Calculated properties

[LDA] Hf2ZrSe4STe, 2D form (remark: doubtful: it includes the strain energy of another functional's geometry): energy of mixing from Hf2ZrS5Te and Hf2ZrSe5Te as such sheets = 0.969 meV/atom